Task: estimate the DD-PBE0 result for interstitial H in amorphous InGaZnO4 of low density (4.75 g/cm³) (168-atom sample no. 2, Fermi level at the conduction band minimum, against ½H2) (remark: a learned potential made the glass; not checked against measurements).
Answer: formation energy at the most stable site in charge state +1 -0.38 eV and E_form at the most stable site (q = -1, hydride only for q = -1) -0.29 eV

Q: What does DFT-HSE06 give for an O vacancy in amorphous In2O3 (180-atom sample no. 2, Fermi level at the conduction band minimum, against ½O2) (remark: a learned potential made the glass; not checked against measurements)?
A: The formation energy at the most stable site in charge state +2 is 1.03 eV and the formation energy at the most stable site in charge state 0 is 2.23 eV.

Q: What does DFT-HSE06 give for interstitial H in amorphous In-Ga-Zn oxide (In:Ga:Zn = 5:1:6) (162-atom sample no. 6, Fermi level at the conduction band minimum, against ½H2) (remark: a learned potential made the glass; not checked against measurements; includes a lasting rearrangement of the glass)?
A: The formation energy E_f at the most favorable site for OH with two neighboring trapped electrons at charge -1 is 0.45 eV.

Task: estimate the DFT-r2SCAN result for H interstitial in amorphous In-Ga-Zn-O (In:Ga:Zn = 1:3:6) (E_F at CBM, ½H2 as reference state, 154-atom structure no. 7) (remark: a learned potential made the glass; not checked against measurements).
Answer: formation energy at the most stable site in charge state +1 -0.81 eV and E_form at the most stable site (q = -1, hydride only for q = -1) 0.35 eV

Task: estimate the HSE06 (relaxed in HSE06) result for interstitial H in amorphous In-Ga-Zn oxide (In:Ga:Zn = 1:2:1) (171-atom sample no. 7, Fermi level at the conduction band minimum, against ½H2) (remark: a learned potential made the glass; not checked against measurements).
Answer: formation energy at the most stable site in charge state +1 -0.67 eV and E_form at the most stable site (q = -1, hydride only for q = -1) 0.33 eV

Task: estimate the DFT-r2SCAN result for oxygen vacancy in amorphous Ga–Zn–O (Ga:Zn = 5:1) (E_F at CBM, ½O2 as reference state, 174-atom structure no. 3) (remark: a learned potential made the glass; not checked against measurements).
Answer: formation energy at the most stable site in charge state 0 2.76 eV

Q: What does DFT-r2SCAN give for interstitial H in amorphous In-Ga oxide (In:Ga = 1:1) (180-atom sample no. 1, Fermi level at the conduction band minimum, against ½H2) (remark: a learned potential made the glass; not checked against measurements)?
A: The formation energy at the most stable site in charge state +1 is -1.28 eV and the E_form at the most stable site (q = -1, hydride only for q = -1) is 1.01 eV.

Task: estimate the HSE06 (relaxed in HSE06) result for an O vacancy in amorphous In-Ga-Zn oxide (In:Ga:Zn = 2:1:3) (162-atom sample no. 6, Fermi level at the conduction band minimum, against ½O2) (remark: a learned potential made the glass; not checked against measurements).
Answer: formation energy at the most stable site in charge state +2 1.70 eV and formation energy at the most stable site in charge state 0 2.53 eV

Task: estimate the DFT-r2SCAN result for H interstitial in an amorphous In-Zn mixed oxide (In:Zn = 2:1 by moles of metal) (E_F at CBM, ½H2 as reference state, 168-atom structure no. 7) (remark: a learned potential made the glass; not checked against measurements).
Answer: formation energy at the most stable site in charge state +1 -1.61 eV and E_form at the most stable site (q = -1, hydride only for q = -1) 1.07 eV

Task: estimate the DD-PBE0 result for O vacancy in amorphous In–Ga–Zn–O with a cation ratio In:Ga:Zn of 3:2:1 (E_F at CBM, ½O2 as reference state, 174-atom structure no. 4) (remark: a learned potential made the glass; not checked against measurements).
Answer: formation energy at the most stable site in charge state +2 2.35 eV and formation energy at the most stable site in charge state 0 2.58 eV

Task: estimate the HISS result for oxygen vacancy in amorphous Ga–Zn–O (Ga:Zn = 2:1) (E_F at CBM, ½O2 as reference state, 168-atom structure no. 2) (remark: a learned potential made the glass; not checked against measurements).
Answer: formation energy at the most stable site in charge state +2 4.45 eV and formation energy at the most stable site in charge state 0 3.34 eV

Task: estimate the HSE06 (relaxed in HSE06) result for oxygen vacancy in amorphous In–Zn–O (In:Zn = 1:3) (mean over samples, E_F = E_c, versus ½O2) (remark: a learned potential made the glass; not checked against measurements).
Answer: formation energy at the most stable site in charge state +2 1.74 eV and formation energy at the most stable site in charge state 0 2.40 eV

Task: estimate the DFT-r2SCAN result for O vacancy in amorphous In–Ga–Zn–O with a cation ratio In:Ga:Zn of 2:1:1 (E_F at CBM, ½O2 as reference state, 171-atom structure no. 2) (remark: a learned potential made the glass; not checked against measurements).
Answer: formation energy at the most stable site in charge state 0 2.83 eV